Crystal & System & Method & Remark & Infrared intensity (per cell, field normal to the surface) [km/mol] \\
\hline
(101) surface of α-cristobalite SiO₂ with 4.9 Q³ silanols/nm² & band of the umbrella of CH3 bonded to O (one mode per cell) at the reacting site after the step O-H* + SiMe3(OMe) → O-SiMe2(OMe)* + CH4, 1.6 nm² supercell & rev-vdW-DF2 & not checked against measurements; the product may have lower forms & 0.2 \\